Calculated properties

When an O atom (bonded to 3 Ga; 2.53 Å from the defect) at interstitial H (charge +1; as a hydroxyl; nearest metals Ga at 2.6 Å, In at 2.6 Å, Zn at 2.6 Å, Zn at 2.9 Å and Ga at 3.2 Å) in amorphous InGaZnO4 is calculated with LAK on r²SCAN geometries (remark: such values missed their lab check; a learned potential made the glass; includes a lasting rearrangement of the glass), the NQCC C_Q for ¹⁷O is 5.78 MHz.

We ran HSE06 on r²SCAN geometries on an O atom (bonded to 2 In and 1 Ga at 1.80 to 2.34 Å) in a-InGaO (In:Ga = 3:1) (melt-quench model no. 3, without defects) (remark: such values missed their lab check; a learned potential made the glass) and found that its NQCC C_Q for ¹⁷O is 6.18 MHz.

We ran LAK on r²SCAN geometries on an O atom (bonded to 3 In and 1 Zn; 3.58 Å from the defect) at an O vacancy holding one H (charge -1; as H on metal; the missing O was bonded to 3 In and 1 Zn; nearest metals Zn at 1.7 Å, In at 2.1 Å, In at 2.4 Å, In at 2.5 Å and In at 3.5 Å) in amorphous indium gallium zinc oxide with an atomic ratio of In:Ga:Zn = 3:1:2 (remark: such values missed their lab check; a learned potential made the glass; it may ionize in a larger cell; metals trap two of the electrons, and in HSE06 such forms are almost never as stable as charge +1; the sign means little, as η is near 1) and found that its NQCC C_Q for ¹⁷O is 1.24 MHz.

When an O atom (bonded to 3 Ga; 2.76 Å from the defect) at interstitial H (charge -1; as a hydroxyl; nearest metals Ga at 2.4 Å, Ga at 2.6 Å, Ga at 2.7 Å, Ga at 2.8 Å and Ga at 2.9 Å) in non-crystalline Ga2O3 is calculated with DFT (r2SCAN) (remark: such values missed their lab check; a learned potential made the glass; metals trap two of the electrons, and in HSE06 such forms are almost never as stable as charge +1; includes a lasting rearrangement of the glass), the NQCC C_Q for ¹⁷O is 5.12 MHz and the electric field gradient asymmetry parameter is 0.43.

When an O atom (bonded to 3 In; 3.06 Å from the defect) at an O vacancy (charge 0; the missing O was bonded to 1 In, 1 Ga and 2 Zn; nearest metals Ga at 1.6 Å, In at 1.7 Å, Zn at 2.4 Å, Zn at 2.5 Å and Zn at 3.5 Å) in amorphous indium gallium zinc oxide with an atomic ratio of In:Ga:Zn = 4:1:1 is calculated with HSE06 on r²SCAN geometries (remark: such values missed their lab check; a learned potential made the glass), the NQCC C_Q for ¹⁷O is 5.78 MHz.

When an O atom (neighbours In at 2.07 Å (which has 5 O), In at 2.07 Å (5 O), In at 2.12 Å (5 O); 2.74 Å from the defect) at an O vacancy (charge +2; the missing O was bonded to 1 In, 1 Ga and 1 Zn; nearest metals Zn at 2.4 Å, Ga at 2.7 Å, In at 2.8 Å, Zn at 3.2 Å and Zn at 3.3 Å) in amorphous indium gallium zinc oxide with an atomic ratio of In:Ga:Zn = 5:1:6 is calculated with LAK on r²SCAN geometries (remark: such values missed their lab check; a learned potential made the glass), the NQCC C_Q for ¹⁷O is 3.68 MHz and the electric field gradient asymmetry parameter is 0.34.

When an O atom (bonded to 2 In and 1 Zn at 2.01 to 2.24 Å) in a-InZnO (In:Zn = 1:1) (melt-quench model no. 1, without defects) is calculated with HSE06 on r²SCAN geometries (remark: such values missed their lab check; a learned potential made the glass), the NQCC C_Q for ¹⁷O is 1.64 MHz.

When an O atom (bonded to 3 In; to 4 In without the defect; 3.02 Å from the defect) at an O vacancy holding one H (charge -1; as H on metal; the missing O was bonded to 2 In and 2 Zn; nearest metals Zn at 1.9 Å, In at 1.9 Å, Zn at 2.3 Å, In at 2.6 Å and Zn at 3.7 Å) in amorphous indium gallium zinc oxide with an atomic ratio of In:Ga:Zn = 2:1:3 is calculated with HSE06 on r²SCAN geometries (remark: such values missed their lab check; a learned potential made the glass; it may ionize in a larger cell; metals trap two of the electrons, and in HSE06 such forms are almost never as stable as charge +1), the NQCC C_Q for ¹⁷O is 3.66 MHz.

We ran LAK on r²SCAN geometries on an O atom (bonded to 1 Ga and 2 Zn; 2.77 Å from the defect) at interstitial H (charge -1; as H on metal; nearest metals Zn at 1.7 Å, Zn at 1.7 Å, Zn at 2.7 Å, In at 2.9 Å and Zn at 3.0 Å) in amorphous indium gallium zinc oxide with an atomic ratio of In:Ga:Zn = 1:1:2 (remark: such values missed their lab check; a learned potential made the glass; usually not the lowest form at this charge) and found that its NQCC C_Q for ¹⁷O is 4.08 MHz.

When an O atom (bonded to 4 In; 3.44 Å from the defect) at an O vacancy (charge +2; the missing O was bonded to 3 In; nearest metals In at 2.2 Å, In at 2.6 Å, In at 2.7 Å, In at 3.4 Å and In at 3.7 Å) in non-crystalline In2O3 is calculated with HSE06 on r²SCAN geometries (remark: such values missed their lab check; a learned potential made the glass; includes a lasting rearrangement of the glass), the NQCC C_Q for ¹⁷O is -3.04 MHz.

We ran LAK on r²SCAN geometries on an O atom (neighbours Zn at 1.97 Å (which has 3 O), Zn at 2.00 Å (4 O), Zn at 2.00 Å (5 O), In at 2.29 Å (5 O); 2.99 Å from the defect) at an O vacancy holding one H (charge +1; as H on metal; the missing O was bonded to 1 In, 1 Ga and 1 Zn; nearest metals Ga at 1.8 Å, Zn at 1.9 Å, In at 2.2 Å, In at 3.5 Å and Ga at 3.5 Å) in amorphous indium gallium zinc oxide with an atomic ratio of In:Ga:Zn = 2:1:2 (remark: such values missed their lab check; a learned potential made the glass) and found that its NQCC C_Q for ¹⁷O is -3.23 MHz and its electric field gradient asymmetry parameter is 0.62.

We ran DFT (r2SCAN) on an O atom (bonded to 2 In and 1 Ga at 1.90 to 2.04 Å) in a-InGaO (In:Ga = 2:1) (melt-quench model no. 1, without defects) (remark: such values missed their lab check; a learned potential made the glass) and found that its NQCC C_Q for ¹⁷O is 5.13 MHz and its electric field gradient asymmetry parameter is 0.29.